[r2SCAN with half a core hole] low-density a-InGaZnO4 (ρ = 4.75 g/cm³), O atom (neighbours Zn at 1.95 Å (which has 4 O), Zn at 2.00 Å (4 O), Zn at 2.05 Å (4 O), In at 2.06 Å (6 O)), defect-free, melt-quenched sample 3, broadened by 1 eV, energy scale aligned to the experimental peak of ZnO (remark: not checked against measurements; a learned potential made the glass): peak cross-section of the O K-edge absorption (1st of 5 peaks) = 0.87 Mb, peak cross-section of the O K-edge absorption (2nd of 5 peaks) = 1.11 Mb, peak cross-section of the O K-edge absorption (3rd of 5 peaks) = 0.87 Mb, peak cross-section of the O K-edge absorption (4th of 5 peaks) = 0.64 Mb, peak cross-section of the O K-edge absorption (5th of 5 peaks) = 0.47 Mb